First-principles data

formula; system; method; remark; atoms-in-molecules (AIM) charge on C in the ground state [e]; Bader charge on core-ionised C, counting the hole's positive charge [e]
(101) surface of α-cristobalite SiO2 bearing 2.4 trimethylsiloxy and 2.4 OH groups per square nanometer; "surface C atom (bonded to 3 H, and to C of the adsorbate; 0.3 Å below the adsorbate-free surface's top heavy atom) beside reacted benzaldehyde (turned into C8H9O (with CH3 from the slab, on Si)), at a coverage of 0.61/nm²"; r2SCAN on r2SCAN+rVV10 geometries; "one of several forms of this termination; other products may be lower"; 0.01; -1.07